First-principles data

Task: estimate the DFT-r2SCAN result for half-Heusler TaCoSn (F-43m) (at 600 K).
Answer: frequency at which the normalised accumulated lattice thermal conductivity for 100 nm crystallites reaches 50% 101 cm-1 and frequency at which the normalised accumulated lattice thermal conductivity for 100 nm crystallites reaches 90% 169 cm-1

Q: What does DFT-r2SCAN give for Ca2ZnAs2 (Cmc21) (at 300 K)?
A: The frequency at which the normalised accumulated lattice thermal conductivity for 100 nm crystallites reaches 50% is 61 cm-1 and the frequency at which the normalised accumulated lattice thermal conductivity for 100 nm crystallites reaches 90% is 156 cm-1.

Task: estimate the r²SCAN+U result for CrVO3 (R3c) (at 600 K).
Answer: frequency at which the normalised accumulated lattice thermal conductivity for 100 nm crystallites reaches 50% 149 cm-1 and frequency at which the normalised accumulated lattice thermal conductivity for 100 nm crystallites reaches 90% 301 cm-1

Task: estimate the r²SCAN+U result for KZnCrF6 (P-31c) (at 300 K).
Answer: frequency at which the normalised accumulated lattice thermal conductivity for 100 nm crystallites reaches 50% 59 cm-1 and frequency at which the normalised accumulated lattice thermal conductivity for 100 nm crystallites reaches 90% 191 cm-1

Q: What does DFT-r2SCAN give for Ca2ZnHfS5 (Cmc21) (at 300 K)?
A: The frequency at which the normalised accumulated lattice thermal conductivity for 100 nm crystallites reaches 50% is 57 cm-1 and the frequency at which the normalised accumulated lattice thermal conductivity for 100 nm crystallites reaches 90% is 155 cm-1.

Q: What does DFT-r2SCAN give for ScTaSi2O8 (I-4m2) (at 300 K)?
A: The frequency at which the normalised accumulated lattice thermal conductivity for 100 nm crystallites reaches 50% is 120 cm-1 and the frequency at which the normalised accumulated lattice thermal conductivity for 100 nm crystallites reaches 90% is 345 cm-1.

Q: What does r²SCAN+U give for triclinic ZnNi9O10 (P-1) (at 600 K)?
A: The frequency at which the normalised accumulated lattice thermal conductivity for 100 nm crystallites reaches 50% is 113 cm-1 and the frequency at which the normalised accumulated lattice thermal conductivity for 100 nm crystallites reaches 90% is 282 cm-1.

Task: estimate the DFT-r2SCAN result for orthorhombic AlSiP3 (Pnma) (at 600 K).
Answer: frequency at which the normalised accumulated lattice thermal conductivity for 100 nm crystallites reaches 50% 113 cm-1 and frequency at which the normalised accumulated lattice thermal conductivity for 100 nm crystallites reaches 90% 239 cm-1

Q: What does r²SCAN+U give for La2MnO6 (C2/c) (at 600 K)?
A: The frequency at which the normalised accumulated lattice thermal conductivity for 100 nm crystallites reaches 50% is 61 cm-1 and the frequency at which the normalised accumulated lattice thermal conductivity for 100 nm crystallites reaches 90% is 341 cm-1.

Task: estimate the DFT-r2SCAN result for ilmenite-type lithium metaarsenate (at 600 K).
Answer: frequency at which the normalised accumulated lattice thermal conductivity for 100 nm crystallites reaches 50% 112 cm-1 and frequency at which the normalised accumulated lattice thermal conductivity for 100 nm crystallites reaches 90% 237 cm-1

Q: What does r²SCAN+U give for Fe(PO4)F (C2/c) (at 600 K)?
A: The frequency at which the normalised accumulated lattice thermal conductivity for 100 nm crystallites reaches 50% is 75 cm-1 and the frequency at which the normalised accumulated lattice thermal conductivity for 100 nm crystallites reaches 90% is 304 cm-1.

Q: What does DFT-r2SCAN give for MgGe2O5 (P-1) (at 600 K)?
A: The frequency at which the normalised accumulated lattice thermal conductivity for 100 nm crystallites reaches 50% is 100 cm-1 and the frequency at which the normalised accumulated lattice thermal conductivity for 100 nm crystallites reaches 90% is 348 cm-1.

Task: estimate the DFT-r2SCAN result for monoclinic AuCrS4 (P2/m) (at 600 K).
Answer: frequency at which the normalised accumulated lattice thermal conductivity for 100 nm crystallites reaches 50% 87 cm-1 and frequency at which the normalised accumulated lattice thermal conductivity for 100 nm crystallites reaches 90% 167 cm-1

Task: estimate the r²SCAN+U result for BaCo2(AsO4)2 (R-3) (at 600 K).
Answer: frequency at which the normalised accumulated lattice thermal conductivity for 100 nm crystallites reaches 50% 67 cm-1 and frequency at which the normalised accumulated lattice thermal conductivity for 100 nm crystallites reaches 90% 254 cm-1

Task: estimate the r²SCAN+rVV10 result for BiCu3O2(SeO3)2I (Pmmn) (at 300 K).
Answer: frequency at which the normalised accumulated lattice thermal conductivity for 100 nm crystallites reaches 50% 44 cm-1 and frequency at which the normalised accumulated lattice thermal conductivity for 100 nm crystallites reaches 90% 236 cm-1

Task: estimate the r²SCAN+U+rVV10 result for CoTeO4 (P2/m) (at 600 K).
Answer: frequency at which the normalised accumulated lattice thermal conductivity for 100 nm crystallites reaches 50% 103 cm-1 and frequency at which the normalised accumulated lattice thermal conductivity for 100 nm crystallites reaches 90% 348 cm-1

Q: What does DFT-r2SCAN give for trigonal Ca3Cu2Zn2P4 (P-3m1) (at 600 K)?
A: The frequency at which the normalised accumulated lattice thermal conductivity for 100 nm crystallites reaches 50% is 80 cm-1 and the frequency at which the normalised accumulated lattice thermal conductivity for 100 nm crystallites reaches 90% is 142 cm-1.

Task: estimate the r²SCAN+U result for monoclinic Ni2Si(P2O7)2 (C2/c) (at 300 K).
Answer: frequency at which the normalised accumulated lattice thermal conductivity for 100 nm crystallites reaches 50% 80 cm-1 and frequency at which the normalised accumulated lattice thermal conductivity for 100 nm crystallites reaches 90% 279 cm-1

Q: What does DFT-r2SCAN give for orthorhombic HgBeS2 (Pna21) (at 300 K)?
A: The frequency at which the normalised accumulated lattice thermal conductivity for 100 nm crystallites reaches 50% is 58 cm-1 and the frequency at which the normalised accumulated lattice thermal conductivity for 100 nm crystallites reaches 90% is 232 cm-1.

Q: What does r²SCAN+rVV10 give for BaMn2Bi2 (I4/mmm) (at 300 K)?
A: The frequency at which the normalised accumulated lattice thermal conductivity for 100 nm crystallites reaches 50% is 45 cm-1 and the frequency at which the normalised accumulated lattice thermal conductivity for 100 nm crystallites reaches 90% is 96 cm-1.

Task: estimate the r²SCAN+U result for orthorhombic NiCoF4 (Cmmm) (at 300 K).
Answer: frequency at which the normalised accumulated lattice thermal conductivity for 100 nm crystallites reaches 50% 116 cm-1 and frequency at which the normalised accumulated lattice thermal conductivity for 100 nm crystallites reaches 90% 238 cm-1

Task: estimate the DFT-r2SCAN result for tetragonal zinc thioaluminate (I-4) (at 600 K).
Answer: frequency at which the normalised accumulated lattice thermal conductivity for 100 nm crystallites reaches 50% 66 cm-1 and frequency at which the normalised accumulated lattice thermal conductivity for 100 nm crystallites reaches 90% 126 cm-1

Q: What does r²SCAN+U give for rhombohedral ScIn2VO6 (R3) (at 300 K)?
A: The frequency at which the normalised accumulated lattice thermal conductivity for 100 nm crystallites reaches 50% is 88 cm-1 and the frequency at which the normalised accumulated lattice thermal conductivity for 100 nm crystallites reaches 90% is 234 cm-1.

Task: estimate the DFT-r2SCAN result for trigonal BiAlRhO6 (P-31c) (at 600 K).
Answer: frequency at which the normalised accumulated lattice thermal conductivity for 100 nm crystallites reaches 50% 83 cm-1 and frequency at which the normalised accumulated lattice thermal conductivity for 100 nm crystallites reaches 90% 227 cm-1